Simulation summary

1. Al2Pd [Fm-3m], Li(Al), 1 in 32: DFT-HSE06 (remark: doubtful) substitution energy E_sub 0.9 eV
2. Sn2Ru [I4/mcm], Ca(Sn), 1 in 16: WC (remark: doubtful: it includes the strain energy of another functional's geometry) substitution energy E_sub -0.5 eV
3. Sc4RuAg [P4/mmm], Pt substituting for Ru, 1 in 4: DFT-PBEsol substitution energy E_sub -1.0 eV
4. pyrite-type palladium diselenide, Zn(Pd), 1 in 8: PET-OMAD-S (machine-learned potential) substitution energy E_sub 0.2 eV
5. SnPb4Se4Te [Cm], Sb(Pb) (site 2 of 4), 1 in 12: rMS-RPBEl (remark: doubtful: it includes the strain energy of another functional's geometry) substitution energy E_sub 1.4 eV
6. Sb4Te3 [C2/m], Pb(Sb) (site 4 of 4), 1 in 24: DFT-r2SCAN (remark: doubtful: it includes the strain energy of another functional's geometry) substitution energy E_sub -0.7 eV
7. ordered Ge0.6Si0.4 [Imm2], Al(Si) (site 2 of 4), 1 in 20: PET-OMat-S (machine-learned potential) substitution energy E_sub 0.2 eV
8. Al9Mo3Ti4 [P4/mmm], W(Ti) (site 2 of 3), 1 in 8: DFT-PBEsol substitution energy E_sub 1.0 eV
9. W4Se3Te5 [P3m1], Sb substituting for Te (site 3 of 5), 1 in 15: DFT-HSE06 (remark: doubtful: it includes the strain energy of another functional's geometry) substitution energy E_sub 1.4 eV
10. ordered AlAs0.25Sb0.75 [I-42m], Zn(Al) (site 1 of 2), 1 in 16: DFT-r2SCAN substitution energy E_sub 0.8 eV
11. tin(IV) selenide, P(Se) in a sheet, 1 in 24: DFT-r2SCAN substitution energy E_sub 2.2 eV
12. L12 Co3V, Nb(V), 1 in 8: PET-MAD-S 1.6 (machine-learned potential) substitution energy E_sub 0.3 eV
13. GeSiN2O [Pc], P substituting for N (site 1 of 4), 1 in 16: PET-OMat-S (machine-learned potential) substitution energy E_sub 3.3 eV
14. tetradymite-type Sb2SeTe2 [R-3m], Si substituting for Sb, 1 in 14: rVV10 substitution energy E_sub 1.0 eV
15. Al2GaAsSb2 [P3m1], Sn(Al) (site 1 of 4), 1 in 16: DFT-HSE06 (remark: doubtful: it includes the strain energy of another functional's geometry) substitution energy E_sub 1.3 eV
16. chalcopyrite copper gallium telluride, Sn(Te), 1 in 16: DFT (LDA) (remark: doubtful: it includes the strain energy of another functional's geometry) substitution energy E_sub 1.3 eV
17. NiPtMoV [Pmmm], Ti(V), 1 in 8: DFT-r2SCAN substitution energy E_sub -0.6 eV
18. pyrochlore indium disilicate, Ga(In), 1 in 8: PBEsol+D3(BJ) (remark: doubtful: it includes the strain energy of another functional's geometry) substitution energy E_sub -0.4 eV
19. Ga3In4P6As [R3m], Si(P) (site 1 of 6), 1 in 18: rVV10 (remark: doubtful: it includes the strain energy of another functional's geometry) substitution energy E_sub 1.2 eV
20. CuPt7 [Fm-3m], Ti(Pt) (next to 2 Cu and 10 Pt), 1 in 28: DFT-HSE06 substitution energy E_sub -4.0 eV
21. Sn3Ge4 [R-3m], Ga(Ge) (site 2 of 4), 1 in 24: DFT (LDA) substitution energy E_sub 0.1 eV
22. ZnLaMg [P31m], Ga(Zn) (next to 6 La and 3 Mg), 1 in 9: MS0 (remark: doubtful: it includes the strain energy of another functional's geometry) substitution energy E_sub -0.7 eV
23. chalcopyrite ZnSiP2 [I-42d], Bi substituting for Si, 1 in 8: DFT-PBEsol substitution energy E_sub 2.4 eV
24. YScSe2 [R-3m], Cl substituting for Se, 1 in 14: DFT-r2SCAN (remark: doubtful) substitution energy E_sub 1.1 eV